DFT results

- ZnSnP2(100) on an AlGaAs2(001) [zincblende (100)] substrate, coincidence cell 2: r2SCAN+rVV10 (remark: not checked against measurements) valence offset (film less substrate) -0.01 eV, conduction offset (film less substrate) -0.09 eV
- InAs(110) on a Cu2O(110) substrate: r2SCAN+rVV10 with HSE06 band edges valence offset (film less substrate) 0.36 eV, conduction offset (film less substrate) -1.30 eV
- rhombohedral Ga2O3(01-12) on an AgScO2(0001) substrate: r2SCAN+rVV10 with HSE06 band edges valence offset (film less substrate) -3.33 eV, conduction offset (film less substrate) -2.22 eV
- La2O2S(01-11) on a RbDyS2(10-11) substrate: r2SCAN+rVV10 with HSE06 band edges (remark: 4f levels left out) valence offset (film less substrate) -0.42 eV, conduction offset (film less substrate) 0.53 eV